First-principles data

crystal & space group & case & functional & remark & result \\
\hline
amorphous 1:3:6 indium-gallium-zinc oxide & - & O atom (neighbours Ga at 1.89 Å (which has 4 O), Zn at 1.96 Å (4 O), Zn at 2.00 Å (4 O), Zn at 2.14 Å (4 O); 2.67 Å from the defect) at an O vacancy (charge +1; the missing O was bonded to 4 Zn; nearest metals Zn at 1.9 Å, Zn at 2.0 Å, Zn at 2.3 Å, Zn at 2.5 Å and Zn at 2.6 Å) & r2SCAN & a learned potential made the glass; it may ionize in a larger cell; this form is never the stable one in HSE06 & spin-up minus spin-down s-electron count in the atomic PAW sphere 0.006 electrons; p-projected spin density integrated over the atomic PAW sphere 0.027 electrons \\
TiSi2 & Fddd & C trapped at a vacancy of Si & r2SCAN & not checked against measurements & log10 of the vacancy concentration per host atom required to trap 50% of the C at 100 °C -20.7; log10 of the vacancy concentration per host atom required to trap 50% of the C at 400 °C -11.7; log10 of the vacancy concentration per host atom required to trap 50% of the C at 800 °C -7.5 \\
generalized stacking fault at half of the 1/6[11$\bar{2}$] displacement on (111) in a random fcc Ag$_{0.5}$Au$_{0.5}$ alloy & - & neglecting segregation & r2SCAN & rough & dilatation normal to the fault 0.08 Å \\
isolated neutral Au–Au diatomic system & - & lowest state found, referenced to the free atoms & scalar-relativistic PBE0 & not checked against measurements & interaction energy at a separation of 0.45 Å 8147.8 eV; interaction energy at a separation of 0.5 Å 5648.0 eV; interaction energy at a separation of 0.6 Å 2933.1 eV; interaction energy at a separation of 0.7 Å 1641.3 eV; interaction energy at a separation of 0.8 Å 958.1 eV; interaction energy at a separation of 0.9 Å 578.2 eV \\
hydrogen-passivated Ge(100)-2×1 surface with one hydrogen atom on each dimer atom & - & etch step (*Ge)2(*GeH)GeF + HCl(g) → (*Ge)(*GeH)GeClF + *GeH (HCl breaking the Ge-Ge back bond), 1.28 nm² supercell & transition-state theory on HSE06-D3(BJ)//r2SCAN+rVV10 with a ωB97M-V cluster correction & r2SCAN+rVV10 missed its lab check on barriers & common logarithm of the rate in s⁻¹ per empty site for crossing the barrier from the gas at 1 Torr and 25 °C -19.3; common logarithm of the rate in s⁻¹ per empty site for crossing the barrier from the gas at 1 Torr and 250 °C -9.7; common logarithm of the rate in s⁻¹ per empty site for crossing the barrier from the gas at 1 Torr and 600 °C -4.5; log10 of the rate constant in s⁻¹ for reaction from the adsorbed state at 25 °C -16.0; log10 of the rate constant in s⁻¹ for reaction from the adsorbed state at 250 °C -3.7; log10 of the rate constant in s⁻¹ for reaction from the adsorbed state at 600 °C 2.8 \\
fluorine–tin neutral-atom pair in isolation & - & head-on impact, CM-frame energies, lowest electronic state obtained & scalar-relativistic r2SCAN & not checked against measurements & turning-point distance for a collision energy of 1 eV 1.470 Å; turning-point distance for a collision energy of 3 eV 1.425 Å; turning-point distance for a collision energy of 10 eV 1.319 Å; turning-point distance for a collision energy of 30 eV 1.163 Å; turning-point distance for a collision energy of 100 eV 0.934 Å; turning-point distance for a collision energy of 300 eV 0.699 Å \\
unsupported 6-cation-layer (001) slab cleaved from ferroelectric o-HfO$_2$ (Pca21) & - & polar axis c, 1×2 cell, with 2 × (OH⁻ added on the positive face and H⁺ added on the negative face), doped with 1 La for Hf and 1 F for O per 52 Å² cell, dopants in the middle layers & LDA on r2SCAN+rVV10 geometries & not checked against measurements & solution energy (taking up hexagonal La2O3 and HF and giving off monoclinic HfO2 and H2O) -1.188 eV per La \\
CoSi$_2$ & Fm$\bar{3}$m & fluorite structure, [111] tension at a constant hydrostatic pressure of 8 GPa, other stress components relaxed, stress and strain relative to the hydrostatic state & PBEsol & - & true tensile stress at 1% strain 2.57 GPa; true tensile stress at 2.5% strain 6.19 GPa; true tensile stress at 5% strain 11.1 GPa; true tensile stress at 7.5% strain 14.3 GPa; true tensile stress at 8.8% strain 14.8 GPa; true tensile stress at 9.4% strain 15.0 GPa \\
[CeF(OH)(H$_2$O)$_5$]⁺(aq) & - & distorted capped trigonal prismatic, doublet & B3LYP-D4/C-PCM with no outer waters & - & harmonic frequency of the highest-energy normal mode 3844 cm^-1 \\
a free-standing (001) film of 6 cation layers cut from anatase (I41/amd) TiO2 & - & 2×2 cell, with 6 H2O taken up on each face per 57 Å² cell & one-shot HSE06 on r2SCAN+rVV10 orbitals and geometries & not checked against measurements; these methods wrongly put other TiO2 phases below rutile & E − E(bulk P42/mnm rutile + free H$_2$O) at 0 K -171.1 meV per cation; excess energy of the underlying bulk polymorph over bulk rutile (P42/mnm) -90.5 meV per cation \\
amorphous In-Ga oxide (In:Ga = 1:1) & - & Ga atom (neighbours O at 1.79, 1.85 and 1.87 Å; H at 1.65 Å; nearest metal Ga at 2.83 Å; 1.65 Å from the defect) at an O vacancy holding two H (charge +2; as one H on metal and a hydroxyl; the missing O was bonded to 1 In and 2 Ga; nearest metals In at 2.0 Å, Ga at 2.2 Å, Ga at 2.2 Å, Ga at 3.2 Å and In at 3.3 Å) & r2SCAN & not checked against measurements; a learned potential made the glass; the structure isn't a minimum in HSE06; without the cell's charged background, about 0.2 eV higher per unit of positive charge; with the core hole its sign may differ & Ga 1s binding energy shift without final-state effects, relative to the Ga average in the defect-free film 0.30 eV; initial-state ΔBE(Ga 1s) vs. the same atom without the defect 0.28 eV \\
Hf$_{0.5}$Zr$_{0.5}$O$_2$, tetragonal, S.G. P42/nmc & - & no applied stress, one SQS realization with cell contents Hf$_{16}$Zr$_{16}$O$_{64}$ & r2SCAN & - & calculated bandgap energy 4.8 eV \\
the reaction Zn(C2H5)F* → ZnF* + C2H5* on Ru(0001) & - & - & harmonic transition-state theory on RPBE//rev-vdW-DF2 & the saddle is mainly another motion than the bond's breaking & log₁₀ of the forward rate constant k$_f$ (s⁻¹) at 200 °C 8.4; log₁₀ of the forward rate constant k$_f$ (s⁻¹) at 300 °C 9.0; log₁₀ of the forward rate constant k$_f$ (s⁻¹) at 400 °C 9.5; log10(k$_{rev}$/s⁻¹) at 300 °C, per site at unit coverages 4.5; log10 of the reactive uptake coefficient per gas-surface collision at T = 300 °C -3.0 \\
scission of the Si-N bond of Si(NH₂)₃-NHSi(OH)₃ (a Si3N4 model cluster) by HF₂⁻ in aqueous solution & - & 3 extra explicit H2O, [etchant] = 1 M, associative pathway & LC-ωPBE-D3(BJ)/SMD//B3LYP-D4 & this method missed its lab check; the change with temperature is unreliable; probably overstates the barrier, as another protonated group would leave first; ωB97M-V's Si-N barriers are far below those from measured etch rates & log10 of the Eyring rate constant per bond (s⁻¹) at 80 °C and 1 M etchant 5.7 \\
hydroxylated monoclinic HfO$_2$($\bar{1}$11) surface (2.3 terminal OH/nm², 2.3 bridging OH/nm²) & - & C atom (bonded to 2 H, N and C; one of 3 alike) of intact adsorbed NEt3, at a coverage of 0.76/nm² & r2SCAN+rVV10 & - & d(C–H) 1.09 Å; d(C–N) 1.50 Å; C–C bond length 1.52 Å; vertical distance above the highest heavy atom of the adsorbate-free surface 1.6 Å \\
hexafluorobutadiene adsorbed on Si(100)-(2×1), with one NH2 and one H on each dimer, and every NH2 on the same side of the row & - & coverage 0.85 per nm², reacted: C4H4N2F6 (with H4N2 from the surface, on Si) & r2SCAN+rVV10 & not checked against measurements; other products may be lower & reactive adsorption energy relative to the gas-phase molecule (negative = exothermic) -1.34 eV \\